Computed values

Crystal	Symmetry	System	Theory	Remark	Result
(001)-oriented polar orthorhombic Hf0.5Zr0.5O2 (space group Pca2_1) between short-circuited oxygen-terminated RuO2(100) electrodes	-	8 cation planes thick, ordered alloy, rutile RuO2 strained to fit the film, abrupt single-domain model, polarization counted from cubic fluorite, with 1/2 O removed and 1/2 F added for each outermost cation at its top interface, polarized away from the top interface, planes counted from the interface that the polarization points away from	r2SCAN+rVV10	not checked against measurements	out-of-plane component of the cation–anion relative polar displacement for cation layer 2 0.19 angstrom; out-of-plane component of the cation–anion relative polar displacement for cation layer 3 0.22 angstrom; out-of-plane component of the cation–anion relative polar displacement for cation layer 4 0.23 angstrom; out-of-plane component of the cation–anion relative polar displacement for cation layer 5 0.23 angstrom; out-of-plane component of the cation–anion relative polar displacement for cation layer 6 0.22 angstrom; out-of-plane component of the cation–anion relative polar displacement for cation layer 7 0.21 angstrom
clean Ta(110)	-	surface Ta atom (bonded to 10 Ta, and to O of the adsorbate; 0.1 Å above the adsorbate-free surface's top heavy atom; one of 2 alike) beside the adsorbed product of the step OMe* → H2C=O* + H* (earlier: OMe is adsorbed alone), θ = 0.81 nm⁻²	r2SCAN on r2SCAN+rVV10 geometries	the product may have lower forms	ground-state Bader charge of Ta 0.32 e; Bader atomic charge q(Ta) in the core-hole final state, hole charge counted -0.37 e
zinc-blende gallium phosphide	F-43m	complex of P-site N and a P monovacancy (NP–VP), charge +3, Cs symmetry, local vibrational mode: the 3rd highest of 3	HSE06 at r2SCAN's lattice	-	ω_harm (64-site cell, 1 k-point) 429 cm⁻¹
(101) surface of α-cristobalite SiO2 with a single-silanol density of 4.9 nm⁻²	-	B atom (in BBr2; bonded to 2 Br, and to O of the surface) of the adsorbed product of the step O-H* + BBr3 → O-BBr2* + HBr, θ = 0.61 nm⁻²	HSE06 ΔSCF on r2SCAN+rVV10 geometries	not checked against measurements; the product may have lower forms	ΔBE(B 1s) vs. gas-phase BBr3 (reference B bonded to 3 Br) -0.47 eV
Al(CH3)2 adsorbed on Al/Sc-terminated Al3Sc(111) precovered with 2.5 (MeCp) per nm²	-	slab cell with a surface area of 2.03 nm²	r2SCAN+rVV10//rev-vdW-DF2	the same calculation in rev-vdW-DF2 missed its lab check on clean surfaces; the surface itself rearranges; may include a further rebuilding of the surface	formation energy, ΔE_form, using solid Al, CH4 gas and H2 gas as references 0.78 eV
gallium zinc oxide (amorphous, 5 Ga per 1 Zn)	-	Ga atom (neighbours O at 1.77, 1.85, 1.89 and 1.94 Å; nearest metal Ga at 2.79 Å; 2.57 Å from the defect) at an O vacancy (charge +2; the missing O was bonded to 3 Ga; nearest metals Ga at 1.6 Å, Ga at 2.2 Å, Ga at 2.6 Å, Ga at 3.3 Å and Ga at 3.4 Å)	r2SCAN ΔSCF	not checked against measurements; a learned potential made the glass; includes a lasting rearrangement of the glass; without the cell's charged background, about 0.2 eV higher per unit of positive charge	Ga 2p core-level binding energy shift relative to the Ga average in the defect-free film 0.35 eV
RhCl(CO)2* → RhCl(CO)* + CO* on CH3-precovered Rh(211) (7.5 CH3/nm²)	-	slab cell with a surface area of 1.07 nm²	harmonic transition-state theory on RPBE//rev-vdW-DF2	the layer rearranges into a higher form than its reference, and a lower one may exist; may be too fast, as any rise to the separated fragments isn't counted	log10 of the reactive sticking probability at 300 °C, assuming no blocking by the layer -19.8
clean (110) face of GeO2 in the tetragonal rutile structure	-	etch step *Ge + *OH + HCl(g) → *Ge-Cl + H2O(g) (HCl turning OH into H2O; once the site has reacted with 1 HCl), A_cell = 1.07 nm²	r2SCAN+rVV10	sensitive to the slab's thickness	E_HOMO (slab, before reaction, vs. vacuum) -8.17 eV; E_LUMO (slab, before reaction, vs. vacuum) -5.86 eV; transition-state shift in the cell's outward dipole moment, referenced to the surface before the step 0.07 e Å